AuBi<sub>2</sub> [Fm-3m] / MACE-MPA-0 (machine-learned potential) / mean atomic volume 29.3 Å³/atom
SnSi<sub>5</sub>Ge<sub>6</sub> [Pm], neutral Ge<sub>i</sub>, pure-element reservoirs, 24-atom supercell / MACE-MPA-0 (machine-learned potential) / ΔE<sub>f</sub> 2.53 eV